PBEsol predicts that BaAg<sub>2</sub>SnTeS<sub>2</sub>Se (No. 1) has a mean Te–neighbor distance (2 nearest neighbors) of 2.720 Å. r²SCAN predicts that substitutional Au on the Rh site in WMoIrRh (No. 47) (1 of 8 replaced) has an energy of substitution of 1.34 eV. PET-OMAD-S (machine-learned potential) gives Sr4In2Au6Sn3Ge5 (Fmm2) a heat of formation of -0.51 eV per atom. PET-MAD-S 1.6 (machine-learned potential) predicts that ordered Mg<sub>0.8</sub>Cd<sub>0.2</sub>Te (No. 160) has a lowest optical phonon frequency at Γ (imaginary shown as negative) of 22.89 cm⁻¹. MS-PBEl gives CrFePd<sub>6</sub> (No. 123) a magnetic moment per atom of 0.96 μB per atom. HISS gives the (11-20) surface of Mg2CdHgTe4 (P3m1) (11.4 Å film) an ionization potential of 6.03 eV. HISS predicts that a MgLaRhSi<sub>2</sub>(100) slab (No. 119) (d<sub>slab</sub> = 8.2 Å) has a N(E) within ~0.2 eV of E<sub>F</sub> of 0.486 states/eV per atom. WC predicts that ordered Cs<sub>1.5</sub>Rb<sub>0.5</sub>NaAs (No. 156) (remark: doubtful: it includes the strain energy of another functional's geometry) has a heat of formation of -0.48 eV per atom. GW (G0W0 from r2SCAN) predicts that GaAl<sub>5</sub>As<sub>5</sub>Sb (No. 6) has a computed largest spacing between adjacent energy levels near the Fermi level of 1.478 eV and a computed energy of the lowest unoccupied state relative to the highest occupied state of 1.478 eV. r2SCAN+SOC predicts that the (110) surface of CuInSn2 (P4/mmm) (9.1 Å film) has a vacuum work function of 4.06 eV. HSE06 predicts that BeZnGe<sub>2</sub>N<sub>4</sub> (No. 40) has a lattice parameter along the a axis of 6.171 Å, a b-axis length of 6.179 Å, a lattice parameter c of 8.633 Å, a calculated density of 5.562 g cm⁻³, an average nearest-neighbor distance ⟨d<sub>NN</sub>⟩ of 1.849 Å and a mean Zn–neighbor distance (4 nearest neighbors) of 2.010 Å. r²SCAN gives a nanosheet of V<sub>2</sub>Te<sub>3</sub> a lattice parameter along the a axis of 3.353 Å, a b-axis length of 19.71 Å and a vertical distance between the top and bottom atoms of 4.629 Å. r2SCAN+D3(BJ) gives a neutral Te-on-Zn antisite defect in KLiZnTe<sub>2</sub> (No. 119) (25-site supercell, all Δμ = 0 relative to the elemental phases) a formation enthalpy of 2.48 eV. SevenNet-0 (machine-learned potential) gives an ordered Hf<sub>0.5</sub>Ti<sub>0.5</sub>NiSi(100) slab (No. 31) (d<sub>slab</sub> = 3.7 Å) a surface energy per unit area of 1.93 J/m2. HSE06 gives a Na<sub>2</sub>MgSnSe<sub>4</sub>(100) slab (No. 82) (d<sub>slab</sub> = 10.3 Å) an E<sub>vac</sub> − E<sub>CBM</sub> of 3.84 eV. r2SCAN-L predicts that ZrSe<sub>3</sub> (zirconium triselenide) (No. 11) has a N(E) within ~0.4 eV of E<sub>F</sub> of 0.075 states/eV per atom.